Calculated properties

Calculations on Cu4Te5O12Cl4 in P4/n, #85 with r2SCAN meta-GGA yield a magnetic moment of 0.00 Bohr magnetons per atom. With r2SCAN+U, we obtain for cobaltaustinite (CaCo(AsO4)(OH)) a magnetic moment of 0.00 Bohr magnetons per atom. Calculations on the Ti-Ag compound TiAg2 in P6/mmm, #191 with r2SCAN meta-GGA yield a magnetic moment of 0.00 Bohr magnetons per atom. Calculations on Ni2Ir in Pnma with r2SCAN meta-GGA yield a magnetic moment of 0.80 Bohr magnetons per atom.